Q: What does HSE06 on r2SCAN geometries give for a Zn atom (bonded to 5 O; 3.90 Å from the defect) at an O vacancy holding one H (charge -1; as H on metal; the missing O was bonded to 1 Ga and 3 Zn; nearest metals Zn at 2.0 Å, Ga at 2.2 Å, Zn at 2.5 Å, Zn at 2.5 Å and Zn at 2.7 Å) in amorphous InGaZnO4 of low density (5.53 g/cm³) (remark: such values missed their lab check; a learned potential made the glass; it may ionize in a larger cell; metals trap two of the electrons, and in HSE06 such forms are almost never as stable as charge +1)?
A: The ⁶⁷Zn NMR quadrupolar coupling parameter C_Q is -27.6 MHz.

Task: estimate the LAK on r2SCAN geometries result for a Zn atom (bonded to 4 O at 1.96 to 2.01 Å) in amorphous In-Zn oxide (In:Zn = 1:3) (defect-free, quenched sample 3) (remark: such values missed their lab check; a learned potential made the glass).
Answer: ⁶⁷Zn NMR quadrupolar coupling parameter C_Q 9.0 MHz